{"formula": "indium gold sulfide (InAuS3)", "sg": "Cc", "xc": "GGA-PBEsol", "average distance d_avg from In to the 5 nearest atoms [Å]": 2.568}
{"formula": "yttrium scandium indium nitride (YScInN3)", "sg": "Amm2", "xc": "GGA-PBE", "average distance d_avg from In to the 5 nearest atoms [Å]": 2.281}